First-principles data

Crystal, Symmetry, Case, measured, Functional, Result
W₃₅C₃₇, Amm2, (1 0 2) surface plane, -, r2SCAN, surface energy γ 3.76 J m-2
monoclinic yttrium orthoniobate, -, -, density 5.52 g/cm³, LDA, mass per unit volume 5.80 g/cc
Na₃BiO₄, P2/c, "(1 0 1̄) surface plane, against: water", -, band alignment in G0W0 (on r2SCAN's bands), IP (G0W0) 6.82 eV; depth of the G0W0 quasiparticle conduction band edge below the vacuum level 3.53 eV; height of the G0W0 conduction band minimum above the proton reduction level at pH 7 0.49 eV; depth of the G₀W₀ valence band maximum below the water oxidation level at pH 7 1.57 eV; lesser of the water reduction and oxidation margins at pH 7 from G_0W_0 band edges of the most stable face 0.49 eV
RbAgIn₂Zr₂F₁₆, P1̄, -, -, HSE06, theoretical band-gap energy 4.96 eV